ωB97X-D3(BJ) predicts that the vapor-phase conversion of Ir(CH2CHCH2)(CO)3 and Zn(C2H5)2 into Ir(C2H5)(CO)3 and Zn(CH2CHCH2)(C2H5) by exchange of ligands has an internuclear separation of the reacting Ir–C bond in the first reactant of 2.13 Å, a Mayer bond order of the reacting Ir-C bond in the first reactant of 1.79, a q(Ir) (Hirshfeld, reactant 1) of 0.07 e, a length of the zinc–carbon bond that reacts in the second reactant of 1.96 Å, a MBO of the reacting Zn–C bond in reactant 2 of 0.97 and a Hirshfeld charge of the zinc atom in the second reactant of 0.48 e.